Calculated properties

Calculations on the aqueous cleavage of the Si-C bond of Si(OH)2F-CH3 (a cluster model of a low-k organosilicate) by H3PO4 (3 further explicit waters, etchant at 1 mol/L, associative path) with ωB97M-V/SMD//B3LYP-D4 (remark: this method missed its lab check) yield a Gibbs energy barrier at 25 °C (largest rise from the reactants or any minimum reached first) of 170.1 kJ/mol, a log10 of the Eyring rate per bond in s⁻¹ (25 °C, 1 mol/L of etchant) of -17.0 and a log10 of the second-order Eyring rate constant per bond in L mol⁻¹ s⁻¹ (25 °C, dilute limit) of -17.0.
Calculations on H3PO4 attack on a SiF3-OSiH3 cluster representing SiO2 with Si–O bond rupture in aqueous medium (1 extra explicit H2O, 1 M etchant, associative mechanism) with DLPNO-CCSD(T)/CBS//B3LYP-D4 plus ωB97M-V/SMD solvation (remark: this method missed its lab check) yield a Gibbs energy barrier at 25 °C (largest rise from the reactants or any minimum reached first) of 70.7 kJ/mol and a log10 of the Eyring rate per bond in s⁻¹ (25 °C, 1 mol/L of etchant) of 0.4.
Calculations on HF2⁻-mediated Ge–O bond scission in the GeO model cluster Ge(OH)-OGeOH in water (3 additional explicit water molecules, 1 M etchant, associative pathway, not the lowest path found) with r2SCAN-D4/SMD//B3LYP-D4 (remark: this method missed its lab check; rough, as a constrained structure stands in for a saddle) yield a Gibbs energy barrier at 25 °C (largest rise from the reactants or any minimum reached first) of 63.8 kJ/mol.
Calculations on OH⁻-mediated Ge–Si bond scission in the SiGe model cluster Ge(OH)F2-SiH3 in water (1 M etchant, 3 more waters treated explicitly, associative channel) with LC-ωPBE-D3(BJ)/SMD//B3LYP-D4 (remark: this method missed its lab check; ωB97M-V's barriers for Ge and SiGe are far above those from measured etch rates) yield a Gibbs energy barrier at 25 °C (largest rise from the reactants or any minimum reached first) of 159.0 kJ/mol and a log10 of the Eyring rate per bond in s⁻¹ (25 °C, 1 mol/L of etchant) of -15.1.
Calculations on the aqueous scission of the silicon–nitrogen bond in Si(CH3)(NH2)2-NHSiH3 (a molecular model for SiCN) by H3PO4 in the presence of H3O⁺ (1 M pre-complexed etchant, +3 explicit H2O, associative route) with ωB97M-V/C-PCM//B3LYP-D4 (remark: this method missed its lab check; probably overstates the barrier, as another protonated group would leave first; ωB97M-V's Si-N barriers are far below those from measured etch rates) yield a Gibbs energy barrier at 25 °C (largest rise from the reactants or any minimum reached first) of 64.8 kJ/mol and a log10 of the Eyring rate per bond in s⁻¹ (25 °C, 1 mol/L of preassociated etchant) of 1.4.
With LC-ωPBE-D3(BJ)/SMD//B3LYP-D4, we obtain for HF2⁻-mediated Zr–O bond scission in the ZrO2 model cluster Zr(OH)3-OZr(OH)3 in water (no extra explicit H2O, [etchant] = 1 M, pathway where the new group coordinates to the metal first) (remark: this method missed its lab check; the metal has fewer neighbors than in many solids, so may react far more easily than its film; the metal may hold too few waters; with so few waters the barrier may be far off; ωB97M-V's barriers on metals are below measured ones; forms with a further bridge, which can be much lower, were left out) a Gibbs energy barrier at 25 °C (largest rise from the reactants or any minimum reached first) of 66.2 kJ/mol and a log10 of the Eyring rate per bond in s⁻¹ (25 °C, 1 mol/L of etchant) of 1.2.
Calculations on the aqueous cleavage of the Si-O bond of SiH(SiH3)2-OH (a cluster model of silicon) by OH⁻ (1 M etchant, 3 more waters treated explicitly, associative channel) with PBE0-D3(BJ)/SMD//B3LYP-D4 (remark: this method missed its lab check) yield a Gibbs energy barrier at 25 °C (largest rise from the reactants or any minimum reached first) of 55.7 kJ/mol and a log10 of the Eyring rate per bond in s⁻¹ (25 °C, 1 mol/L of etchant) of 3.0.
Calculations on the aqueous cleavage of the Si-P bond of Si(OH)3-PH2 (a cluster model of phosphorus-doped silicon) by water (3 further explicit waters, in pure water, associative path) with ωB97M-V/SMD//B3LYP-D4 (remark: this method missed its lab check) yield a Gibbs energy barrier at 25 °C (largest rise from the reactants or any minimum reached first) of 86.9 kJ/mol and a log10 of the Eyring rate per bond in s⁻¹ (25 °C, in pure water) of -2.4.